ScCp adsorbed on Sc/Si-terminated ScSi(010) (axes c < a < b); rev-vdW-DF2 (remark: the program warned about an electronic state); shortest bond from adsorbate Sc to surface Si: 2.60 Å; shortest bond from adsorbate Sc to surface Sc: 3.30 Å; shortest bond from adsorbate C to surface Sc: 2.71 Å; shortest bond from adsorbate H to surface Sc: 2.27 Å; longest Sc-C bond length within the adsorbate: 2.48 Å; longest C-C bond length within the adsorbate: 1.45 Å